Simulation summary

A (100) thin film of MgHfBi (t_film ≈ 11 Å, surface ∥ parent {110}_tet) was studied in HISS, where its theoretical band gap equals 0.00 eV.
Li2TiF6 in P-31m was studied in LDA (VWN), where its theoretical band gap equals 4.65 eV.